First-principles data

crystal	space group	system	functional	remark	net moment [μB per atom]	experimental value
Cr2SbTe	P-6m2	(0001)-plane biaxial strain: -1.2%	r2SCAN+rVV10	-	1.8	-
β-FeB	-	(001)-plane biaxial strain: -1.2%	DFT (PBE)	-	0.6	unstrained FeB (Pnma): saturation moment per atom = 0.56 μB (extrapolated to 0 K)
MnGe4Se2Te3	I4mm	+2% strain along [001], no Poisson relaxation	DFT (PBE)	doubtful	0.5	-
Fe2Pt3Ni3	P4mm	(001)-plane biaxial strain: -2%	DFT (PBEsol)	-	1.1	-